First-principles data

Q: What does r2SCAN give for Ca2ZnAsSb (Cmc2_1, orthorhombic)?
A: The mean electron effective mass is 0.33 electron masses.

Task: estimate the revTPSS result for K2NiF4-type calcium orthogermanate (+0.75% (001) biaxial strain).
Answer: mean electron effective mass 0.40 electron masses